Simulation summary

chalcopyrite MgSiN2 [I-42d, no. 122] | r²SCAN (remark: doubtful: it includes the strain energy of another functional's geometry) | energy relative to the Pna21 phase: 33.10 meV per atom
stishovite (SiO2) | r²SCAN (remark: doubtful: it includes the strain energy of another functional's geometry) | energy relative to the Pna21 phase: 127.4 meV per atom